{"formula": "O-vacancy defect in a-In-Ga-Zn-O of metal composition In:Ga:Zn = 1:1:2 (atomic)", "case": "mean across sites", "xc": "HSE06 (relaxed in HSE06) + transition-state theory with r²SCAN prefactors", "remark": "a learned potential made the glass; not checked against measurements", "log10 vacancy hopping rate [s⁻¹], lowest-Ea jump, charge +2, 100 °C": 3.8, "log10 vacancy hopping rate [s⁻¹], lowest-Ea jump, charge +2, 250 °C": 6.5, "log10 vacancy hopping rate [s⁻¹], lowest-Ea jump, charge +2, 400 °C": 8.0}
{"formula": "single H2 molecule in an interstitial position in low-density (4.75 g/cm³) amorphous InGaZnO4", "case": "mean over sites next to voids", "xc": "DD-PBE0 + transition-state theory with r²SCAN prefactors", "remark": "a learned potential made the glass; not checked against measurements", "log10 hop frequency per second over the lowest barrier taking H2 to one H bonded to a metal plus a hydroxyl, charge 0, 100 °C": 6.5, "log10 hop frequency per second over the lowest barrier taking H2 to one H bonded to a metal plus a hydroxyl, charge 0, 250 °C": 7.9, "log10 hop frequency per second over the lowest barrier taking H2 to one H bonded to a metal plus a hydroxyl, charge 0, 400 °C": 8.6}